Computed values

| compound | method | remark | bond dissociation energy at 0 K [eV] |
|---|---|---|---|
| gas-phase dissociation ZrCl3(OSiMe3) → ZrCl2(OSiMe3) + Cl | B2GP-PLYP-D3(BJ)//ωB97X-D3(BJ) | not checked against measurements | 5.07 |